DFT results

Task: estimate the PBEsol result for Ga3Ge2RuSc3 (P-62m, #189).
Answer: V/N 17.0 Å³ per atom

Q: What does r2SCAN give for AsGa3PSb (Imm2, #44)?
A: The formation energy per atom is -0.35 eV per atom.

Task: estimate the LDA+SOC result for BiClHg3I2 (Pm, #6).
Answer: V/N 34.1 Å³ per atom

Task: estimate the PBEsol result for Ba2Se3S (P1).
Answer: formation energy per atom -1.43 eV per atom

Q: What does r2SCAN+SOC give for Al2B2N2SbAs (Cm)?
A: The formation energy per atom is -0.44 eV per atom.

Q: What does PBE0-1/3 give for Ba2GeO6Zr (Fm-3m, #225) (constrained to the Ba2ZrSnO6 lattice)?
A: The calculated min. direct gap is 6.145 eV.

Task: estimate the OFR2 result for Al4P3As (R3m).
Answer: calculated Eg 1.45 eV

Task: estimate the HSE06 result for Sc2Ru3Al (Cmmm).
Answer: bulk modulus K 171 GPa

Q: What does PET-MAD-S 1.6 (machine-learned potential) give for GaTi2 (Cmcm, #63) (remark: without LO-TO splitting)?
A: The highest Γ-point phonon frequency is 262 1/cm.

Q: What does MACE-MPA-0 (machine-learned potential) give for N2Ti3W (Imma, #74) (remark: without LO-TO splitting)?
A: The highest Γ-point phonon frequency is 554 1/cm.

Task: estimate the HSE06 result for In4NP2As (Pmm2).
Answer: calculated Eg 0.28 eV

Task: estimate the HSE06 result for CsO4TaTl2 (Cm, #8).
Answer: V/N 24.4 Å³ per atom

Task: estimate the PBEsol+DMFT result for AsSbTi2Zr2 (I4mm, #107).
Answer: calculated Eg 0.00 eV

Q: What does vdW-DF-C09 give for Mg6NbV2Pb3 (C2/m)?
A: The net magnetization is 0.38 μB/atom.

Task: estimate the r2SCAN+D4 result for RbK2H3 (Immm).
Answer: V/N 24.7 Å³ per atom

When unstrained Ni3Al (Pm-3m) is measured, the saturation moment per atom is 0.0563 μB (magnetization measurement).
Q: What does WC give for γ′-trinickel aluminide (Pm-3m, #221) ((001) in-plane biaxial strain of +1.6%, no out-of-plane cell relaxation)?
A: The net magnetization is 0.12 μB/atom.

Q: What does PBEsol give for GaSn2Ti6 (P-62m, #189)?
A: The bulk modulus K is 121 GPa.

Task: estimate the HSE06 result for Cd2GaNaO4 (I-42m, #121).
Answer: calculated Eg 2.48 eV

Task: estimate the PBEsol result for LaSi3Ta (P6_3/mmc, #194).
Answer: c33 230.6 GPa, c44 85.81 GPa, isotropic Poisson ratio (VRH) 0.228, isotropic aggregate VP 5.856 km/s, isotropic aggregate VS 3.478 km/s and Debye temperature from elastic constants 430.5 K

Task: estimate the r2SCAN result for Ag2Ba2Cl2SeTe (P4mm, #99) (remark: without LO-TO splitting).
Answer: highest Γ-point phonon frequency 218 1/cm

Q: What does HSE06 give for FeMn2Pb (P4/mmm, #123)?
A: The net magnetization is 2.89 μB/atom.

Q: What does LDA give for BaO6SnW (P312, #149) (constrained to the BaPtWO6 lattice)?
A: The average ε∞ is 4.076, the long-wavelength index of refraction (isotropic average) is 2.019 and the optical anisotropy Δn (ne − no) is -0.242.

Q: What does r2SCAN give for N3O2SSc6 (C2/m, #12)?
A: The formation energy per atom is -2.49 eV per atom.

Task: estimate the WC result for CaS2Sn (P4/mmm, #123) (remark: doubtful).
Answer: ΔE (vs. P21/m phase) -23.36 meV per atom